## Ga$_{3}$Zn$_{3}$Pt$_{4}$ (P2/m, no. 10)
PET-OMAD-S (machine-learned potential) results
lowest optical phonon frequency at Γ (imaginary shown as negative): 57.67 cm⁻¹